DFT results

Task: estimate the HSE06 result for a neutral native F interstitial (F(i)) in trigonal cesium rubidium mercury fluoride (CsRbHgF6) (P3m1, No. 156) (27-atom cell, from the pure elements) (remark: doubtful: it includes the strain energy of another functional's geometry).
Answer: formation enthalpy -0.71 eV

Q: What does r2SCAN give for triclinic iron tetranitride (P-1, No. 2)?
A: The unit-cell parameter a is 2.960 Å, the b-axis lattice constant is 3.747 Å and the lattice constant c is 3.768 Å.

Experimentally, CdSnP2 (I-42d) has a band gap of 1.17 eV (chalcopyrite).
Q: What does LC-ωPBE give for chalcopyrite CdSnP2 (I-42d)?
A: The calculated maximum gap around the Fermi energy is 5.645 eV and the calculated energy of the lowest unoccupied state relative to the highest occupied state is 5.645 eV.

Q: What does r2SCAN+D3(BJ) give for Sn substituting for Si in Ge3SiC4 (Pm) (1 in 4)?
A: The substitution energy E_sub is 0.82 eV.